Simulation summary

Mn2Ge [P4/nmm] | the learned potential PET-OMATPES, at its own relaxed structure and not DFT's | volume in a learned potential, at its own relaxed structure: 15.16 Å³ per atom | formation energy in a learned potential, at its own relaxed structures: -0.268 eV per atom | energy above rivals in a learned potential, at its own relaxed structures: 0.0 meV per atom
W₂₁Ge₁₆ [No. 2] | the learned potential PET-MAD, at its own relaxed structure and not DFT's | volume in a learned potential, at its own relaxed structure: 18.79 Å³ per atom | formation energy in a learned potential, at its own relaxed structures: 0.140 eV per atom | energy above rivals in a learned potential, at its own relaxed structures: 140 meV per atom
Mo₂Se₃ [No. 2] | the learned potential PET-MAD, at its own relaxed structure and not DFT's | volume in a learned potential, at its own relaxed structure: 19.96 Å³ per atom | formation energy in a learned potential, at its own relaxed structures: -0.546 eV per atom | energy above rivals in a learned potential, at its own relaxed structures: 133 meV per atom
MnSb2Se5 [P21/m] | the learned potential PET-OMATPES, at its own relaxed structure and not DFT's | volume in a learned potential, at its own relaxed structure: 27.34 Å³ per atom | formation energy in a learned potential, at its own relaxed structures: -0.423 eV per atom | energy above rivals in a learned potential, at its own relaxed structures: 37 meV per atom
MnAl₂ [No. 141] | the learned potential PET-OMATPES, at its own relaxed structure and not DFT's | volume in a learned potential, at its own relaxed structure: 14.13 Å³ per atom | formation energy in a learned potential, at its own relaxed structures: -0.299 eV per atom | energy above rivals in a learned potential, at its own relaxed structures: -7 meV per atom
CeScH₆ [No. 51] | the learned potential PET-OMATPES, at its own relaxed structure and not DFT's | volume in a learned potential, at its own relaxed structure: 9.28 Å³ per atom | formation energy in a learned potential, at its own relaxed structures: -0.568 eV per atom | energy above rivals in a learned potential, at its own relaxed structures: 48 meV per atom
La₂SiN₂S₂ [No. 2] | the learned potential PET-MAD, at its own relaxed structure and not DFT's | volume in a learned potential, at its own relaxed structure: 21.22 Å³ per atom | formation energy in a learned potential, at its own relaxed structures: -1.901 eV per atom | energy above rivals in a learned potential, at its own relaxed structures: 106 meV per atom
K₃Si₂N₃ [No. 2] | the learned potential PET-MAD, at its own relaxed structure and not DFT's | volume in a learned potential, at its own relaxed structure: 34.13 Å³ per atom | formation energy in a learned potential, at its own relaxed structures: -0.685 eV per atom | energy above rivals in a learned potential, at its own relaxed structures: 170 meV per atom